Computed values

B1 Ga1 In1 N3 (Cm) / revPBE / computed energy gap 1.32 eV
ordered Mg0.625Zn0.375Se (R3m) / PBE+D3(BJ) / computed energy gap 0.00 eV